DFT results

| Formula | System | Method | Remark | Activation barrier from the adsorbed reactant [eV] | Energy of the transition state relative to the gas-phase reactant [eV] |
|---|---|---|---|---|---|
| reaction Ru(chd)(CO)3* → Ru(CO)3* + chd* on Ru(0001) | chd: 1,3-cyclohexadiene | RPBE//rev-vdW-DF2 | only an estimate, as no saddle converged | 1.98 | 0.79 |